First-principles data

## alpha-quartz SiO₂ in P3₂21, Be dopant on a Si site (Be_Si), charge -1, spin 1/2, about C1 symmetry, nucleus: O with 2 Si at 1.61 to 1.63 Å, 4.8 Å from the atom with the most spin
r2SCAN on HSE06 geometries results
remark: in a test radical the isotropic part was over 25% off the all-electron value
¹⁷O Fermi contact term: -9.99 MHz
axial component of the ¹⁷O hyperfine tensor, (A∥ − A_iso)/2: -5.00 MHz

## clean (110) surface of molybdenum, bis(acetylacetonato)dioxomolybdenum adsorbed on a full inhibitor layer of acetylacetone (enol) (bound by Hacac → C5H7O2* + ½ H2; 3.3 per nm²), less one molecule per cell,, 1.54 nm² of surface per supercell
rev-vdW-DF2//r2SCAN+rVV10 results
remark: not checked against measurements; the inhibitors move aside, over an unknown barrier
molecular E_ads, negative for exothermic adsorption: -2.15 eV

## amorphous In-Ga-Zn oxide (In:Ga:Zn = 4:1:1), Ga atom (neighbours O at 1.88, 1.90, 1.92 and 1.96 Å; H at 1.79 Å; nearest metal In at 3.11 Å; 1.79 Å from the defect) at an O vacancy holding one H (charge +1; as H on metal; the missing O was bonded to 2 In, 1 Ga and 1 Zn; nearest metals Ga at 2.0 Å, Zn at 2.2 Å, In at 2.4 Å, In at 2.6 Å and In at 2.8 Å)
r2SCAN ΔSCF results
remark: not checked against measurements; a learned potential made the glass; without the cell's charged background, about 0.2 eV higher per unit of positive charge
Ga 2p core-level binding energy shift relative to the Ga average in the defect-free film: -0.01 eV

## diamond cubic Si in Fd-3m, Co on Si's site, charge 0, spin 1/2, about C3v symmetry, nucleus: Si with 4 Si at 2.35 to 2.36 Å, 5.91 Å from the atom with the most spin, mean of 3 alike
HSE results
remark: not fully relaxed; may be spin-contaminated; the isotropic part lacks core polarization
²⁹Si A-tensor principal component of least magnitude: -11.0 MHz
²⁹Si A-tensor principal component of second-largest magnitude: -11.5 MHz
largest-magnitude principal value of the ²⁹Si hyperfine tensor: -16.7 MHz

## Li single atom on pristine 1T-phase PtS₂ monolayer, free-standing
RPBE on r2SCAN+rVV10 geometries results
remark: not checked against measurements
E_b for penetration through the sheet, from the landing site: 2.49 eV

## gaseous ZrF4(NMe3), name: tetrafluoro(trimethylamine)zirconium
ωB97X-D3(BJ) results
Zr–F interatomic distance (central atom to ligand): 1.926 angstrom
r(Zr-N): 2.430 angstrom
θ_min(F–Zr–F): 99 deg
maximum bond angle θ(F-Zr-F): 118 deg
narrowest F–Zr–N angle: 81 deg
maximum bond angle θ(F-Zr-N): 180 deg

## gas-phase ligand-exchange reaction Hf(CH₃O)₄ + BH₃ → HfH(CH₃O)₃ + BH₂OCH₃
ωB97M-V//ωB97X-D3(BJ) results
remark: not checked against measurements
enthalpy change of the reaction at 298 K: 1.1 kJ mol⁻¹
free enthalpy of reaction Δ_rG at 100 °C and 1 bar: -6.9 kJ mol⁻¹
free enthalpy of reaction Δ_rG at 200 °C and 1 bar: -10.5 kJ mol⁻¹
free enthalpy of reaction Δ_rG at 300 °C and 1 bar: -14.2 kJ mol⁻¹
free enthalpy of reaction Δ_rG at 400 °C and 1 bar: -18.2 kJ mol⁻¹

## TiTaN2 in I41/amd, interstitial Cu, an ordered alloy
r²SCAN results
Bader charge on Cu: 0.46 e
Cu site moment, m(Cu): 0.0 μB
Ω_rel: 18.3 Å^3
shortest copper-nitrogen distance: 1.88 angstrom
shortest copper-titanium distance: 2.21 angstrom
shortest copper-tantalum distance: 2.38 angstrom

## clean RuAl(110) slab, surface Ru atom (bonded to 6 Al and 4 Ru, and to C and Ru of the adsorbate; 0.1 Å above the adsorbate-free surface's top heavy atom) beside reacted RuCp2 (split into C10H9Ru (on Al and Ru) and H (on Ru)), 1.00 nm⁻² coverage
RPBE ΔSCF on r2SCAN+rVV10 geometries results
remark: its lab check passed, but had no case like this; other products may be lower
Ru 3d5/2 binding energy shift relative to the substrate peak: 0.13 eV

## gas-phase reaction MoF₄(OH)⁻ → MoF₃(OH) + F⁻
ωB97M-V//ωB97X-D3(BJ) results
remark: not checked against measurements
ΔE_diss(0 K): 3.91 eV

## antipolar Pbca Hf₀.₅Zr₀.₅O₂ co-doped with 12.5% La and 6.25% Ti on the cation sublattice and charge-compensated by 3.12% vacancies on the O sublattice, stress-free, Hf₁₃Zr₁₃La₄Ti₂O₆₂ SQS supercell, one configuration
r2SCAN+rVV10 results
average Bader charge of La: 2.15 e
average Bader charge of Hf: 2.72 e
average Bader charge of Zr: 2.68 e
average Bader charge of Ti: 2.31 e
average Bader charge of O: -1.34 e

## otherwise clean (101̄0) surface of β-Si₃N₄ at an adsorbed HCl coverage of 4.5 nm⁻², reaction HCl(g) → HCl(surface, split or whole), periodic surface cell, 1.32 nm² in area
(RPA+rSE)@PBEsol//r2SCAN+rVV10 results
remark: not checked against measurements; a rebuilt layer, which a real surface needn't reach
mean reaction energy between zero coverage and this coverage: -3.63 eV

## zinc-blende GaAs in F-43m, Pd on Ga's site, with the pure elements as reservoirs
r2SCAN with HSE06 band edges results
remark: a lower state may be missing; not checked against measurements
midgap formation energy: 1.77 eV
thermodynamically stable charge state at E_F = E_VBM + E_g/2: 0.00 e

## a-In-Ga-O (cation ratio In:Ga = 1:5), Ga atom (bonded to 5 O; 3.51 Å from the defect) at an O vacancy holding one H (charge -1; as H on metal; the missing O was bonded to 1 In and 3 Ga; nearest metals Ga at 1.5 Å, Ga at 2.1 Å, Ga at 2.1 Å, In at 2.3 Å and In at 3.5 Å)
r²SCAN results
remark: such values missed their lab check; a learned potential made the glass; metals trap two of the electrons, and in HSE06 such forms are almost never as stable as charge +1
gallium-71 quadrupolar coupling C_Q: -24.4 MHz
η (EFG): 0.20

## 3C-SiC, O–P defect pair (O_C–P_Si), most favourable atomic arrangement for each defect charge
HSE results
remark: the pair may not be bound; not checked against measurements
ΔE_f (q = +2, E_F = E_VBM) at a hydrostatic volume change ΔV/V_0 = -1.5%: -12 meV
ΔE_f (q = +2, E_F = E_VBM) at a hydrostatic volume change ΔV/V_0 = +1.5%: 9 meV
E_f(ε) − E_f(0) for charge state q = +2 with E_F at the VBM, biaxial strain ε = -2% in the (001) plane, most favorable orientation: 126 meV
E_f(ε) − E_f(0) for charge state q = +2 with E_F at the VBM, biaxial strain ε = +2% in the (001) plane, most favorable orientation: 294 meV
formation enthalpy change of the defect in charge state +2 with uniaxial loading along [110] to -1% strain, preferred orientation, Fermi energy at the valence-band edge: 66 meV
formation enthalpy change of the defect in charge state +2 with uniaxial loading along [110] to +1% strain, preferred orientation, Fermi energy at the valence-band edge: 14 meV

## antipolar Pbca-Hf₀.₅Zr₀.₅O₂ with 6.25% of the host cations replaced by gallium and 1.56% of the oxygen sites left vacant to compensate, on a (001) polar-phase template at +2% epitaxial strain, in its own energetically favored orientation, one Hf₁₅Zr₁₅Ga₂O₆₃ quasirandom configuration
r2SCAN+rVV10 results
effective coordination of Ga atoms: 4.9
mean bond length at Ga sites: 1.986 angstrom
effective coordination of Hf atoms: 6.8
mean bond length at Hf sites: 2.146 angstrom
effective coordination of Zr atoms: 6.6
mean bond length at Zr sites: 2.154 angstrom

## amorphous Al₂O₃ with 7.2×10¹⁴ OH/cm², reaction [C3H7O]* + Mo(CO)6 → [C3H7O]Mo(CO)5* + CO at a full inhibitor layer of isopropanol (bound by iPrOH + OH* → C3H7O* + H2O; 3.6 per nm²), lateral cell area 1.11 nm², under 10 Pa of gas
transition-state theory on ωB97M-V//r2SCAN+rVV10 results
remark: not checked against measurements; one patch of a glass that a learned potential made; the slab has a lower form; with estimated vibrations
base-10 logarithm of the per-site net rate in s⁻¹ at 150 °C, assuming no competing reactions: -13.4
base-10 logarithm of the per-site net rate in s⁻¹ at 250 °C, assuming no competing reactions: -10.9
base-10 logarithm of the per-site net rate in s⁻¹ at 350 °C, assuming no competing reactions: -9.2

## isolated Mo adatom on Ta(110) with 25% Pd in the top layer
RPBE results
remark: not checked against measurements; the added element's arrangement is assumed
lowest hopping diffusion barrier: 1.019 eV
E_a for exchange with a surface atom: 0.994 eV

## the gas-phase reaction CH3C(CH2)NCCH2 → CH3CCH2 + CH2CN
ωB97M(2)//PBE0-D3(BJ) results
remark: not checked against measurements
reaction enthalpy Δ_rH at T = 298 K: 278.6 kJ mol⁻¹

## trifluoroacetylacetone (enol) adsorbed on bare Ge(100), with buckled dimers (p(2×2)), non-dissociative adsorption, θ = 0.78 nm⁻²
HSE06-D3//r2SCAN+rVV10 results
remark: the same calculation in r2SCAN+rVV10 missed its lab check
adsorption energy, negative when adsorption is favourable: -1.65 eV

## Pd2Si in P-62m, free-standing 0.56 nm thick (10-10) film, 7 atomic layers, both faces Pd-terminated and cut 0.34 Å above the next Si layer
RPBE on rescaled r2SCAN geometries results
remark: not checked against measurements
energy ΔE above the bulk crystalline phase (T = 0 K): 0.386 eV per atom
(E − E_bulk)/A at 0 K (A the nominal surface area): 1.19 J/m2

## Si (Fd-3m) with Te on 0.781% of the Si sites (3.9×10²⁰ cm⁻³), periodic array of neutral dopants, at the undoped r2SCAN lattice
r²SCAN results
mean lattice strain Δa/a on cell relaxation: 0.129 %
doping-induced linear strain coefficient β (ε = βN): 3.33 Å^3

## reaction Ti(CH3NCH2)(N(CH3)2)3* → Ti(N(CH3)2)3* + CH3NCH2* on Si-terminated C54-TiSi2(111)
harmonic transition-state theory on optB88-vdW//rev-vdW-DF2 results
remark: the same calculation in rev-vdW-DF2 missed its lab check on barriers; the surface itself rearranges
log10 of the forward rate constant in s⁻¹ at 200 °C: 2.2
log10 of the forward rate constant in s⁻¹ at 300 °C: 4.1
log10 of the forward rate constant in s⁻¹ at 400 °C: 5.4
log10 of the reverse rate constant in s⁻¹ at 300 °C, per site at unit coverages: 0.4

## AlN in P6₃mc, WZ, [21̄1̄0] compression, other σ_ij = 0
r²SCAN results
σ_true (compression positive) at compressive strain ε = 0.8%: 2.88 GPa
σ_true (compression positive) at compressive strain ε = 2%: 7.36 GPa
σ_true (compression positive) at compressive strain ε = 4%: 15.6 GPa
σ_true (compression positive) at compressive strain ε = 6%: 24.6 GPa
σ_true (compression positive) at compressive strain ε = 8%: 34.8 GPa
σ_true (compression positive) at compressive strain ε = 10%: 46.0 GPa

## reaction Ru(cymene)* + O* → Ru* + cyclo[C(CH(CH3)2)CHCHC(CH3)(O)CHCH]* on Ru(10-15), cymene: p-cymene
optB88-vdW//rev-vdW-DF2 results
remark: the same calculation in rev-vdW-DF2 missed its lab check; only an estimate, as no saddle converged
barrier height from the separately adsorbed reactants: 2.92 eV

## unsupported (112) thin film of I41/amd anatase TiO₂ with a thickness of 6 metal-atom layers, under +2% biaxial strain, clean surfaces
r2SCAN+rVV10 results
remark: not checked against measurements
average metal–oxygen bond distance for surface O bonded to 2 cations: 1.85 angstrom
mean Bader charge q_B of μ_2-O at the surface: -1.08 e
average metal–oxygen bond distance for surface O bonded to 3 cations: 1.96 angstrom
mean Bader charge q_B of μ_3-O at the surface: -1.15 e

## clean a-InGaZnO₄ slab, C atom (in C4H10In; bonded to 2 H, C and In; one of 2 alike) of reacted InEt3 (split into C4H10In (on O) and C2H5 (on In)), 0.86 nm⁻² coverage
r2SCAN+rVV10 results
remark: one small patch, and a learned potential made the glass; other products may be lower
bond length d(C-H): 1.09 angstrom
d(C–C): 1.52 angstrom
bond length d(C-In): 2.17 angstrom
vertical distance above the highest heavy atom of the adsorbate-free surface: 2.5 angstrom

## Al(N(CH₃)₂)Cl* → Al(N(CH₃)₂)* + Cl* on the Al/Ir-terminated IrAl(110) surface
harmonic transition-state theory on rev-vdW-DF2 results
remark: this method missed its lab check on barriers
log10 of the forward rate constant in s⁻¹ at 200 °C: 4.8
log10 of the forward rate constant in s⁻¹ at 300 °C: 6.4
log10 of the forward rate constant in s⁻¹ at 400 °C: 7.5
log10 of the reverse rate constant in s⁻¹ at 300 °C, per site at unit coverages: 10.9

## MoOCl₃(ads) → MoOCl₂(ads) + Cl(ads) on tetragonal MoSi₂(110) (Mo/Si termination)
optB88-vdW//rev-vdW-DF2 results
remark: the same calculation in rev-vdW-DF2 missed its lab check
reaction barrier measured from the adsorbed reactant: 0.34 eV
saddle-point energy with respect to the gaseous reactant: -4.23 eV

## clean (111) surface of copper, RuO4 adsorbed on a full inhibitor layer of aniline (bound by aniline → C6H6N* + ½ H2; 5.4 per nm²), less one molecule per cell,, 1.48 nm² of surface per supercell
r2SCAN+rVV10 results
remark: it binds more strongly between the inhibitors; the adsorbed precursor is ionized, so this holds only at about one per cell
closest Ru···H contact, Ru of the molecule to H of an inhibitor: 2.98 angstrom
z-position of the precursor Ru relative to the top heavy atom of the undisturbed layer: 1.4 angstrom
net QTAIM (Bader) charge of the adsorbed species: -0.43 e

## I atom transfer from adsorbed NbI₄ to the Si-terminated NbSi₂(101̄2) surface, leaving NbI₃*
rev-vdW-DF2 results
remark: this method missed its lab check; the surface itself rearranges
reaction barrier measured from the adsorbed reactant: 0.19 eV

## zinc-blende GeSi in F4̄3m, Pb dopant on a Ge site (Pb_Ge), ordered model, charge q = 0, n_def = 1×10²⁰ cm⁻³
PBEsol (partly with r2SCAN force constants) + T-matrix and Boltzmann transport results
remark: the same calculation in r2SCAN missed its lab check; the real, disordered material conducts heat much less well
mean inverse phonon lifetime at 0.5 THz from the defect mass difference alone: 0.045 ns⁻¹
mean inverse phonon lifetime at 1 THz from the defect mass difference alone: 1.1 ns⁻¹
mean inverse phonon lifetime at 1.5 THz from the defect mass difference alone: 14 ns⁻¹
mean inverse phonon lifetime at 2 THz from the defect mass difference alone: 170 ns⁻¹
mean inverse phonon lifetime at 3 THz from the defect mass difference alone: 33 ns⁻¹
mean inverse phonon lifetime at 4 THz from the defect mass difference alone: 34 ns⁻¹